formula; system; method; remark; energy of a shear domain wall (Frenkel-Kontorova model) [eV/nm]; energy of a tensile domain wall (Frenkel-Kontorova model) [eV/nm]; width of a tensile domain wall (Frenkel-Kontorova model) [nm]
parallel-aligned WS2 bilayer undergoing in-plane interlayer translation from AbA BcB to AbA CaC registry; sites lettered from the bottom, anions in capitals; r2SCAN+rVV10; not checked against measurements; 0.956; 1.533; 7.26
parallel-oriented BN bilayer during a lateral shift of its top layer from Ab Bc to Ab Ca stacking; at -2% biaxial strain, sites lettered from the bottom, anions in capitals; r2SCAN+rVV10; not checked against measurements; 0.742; 1.224; 11.60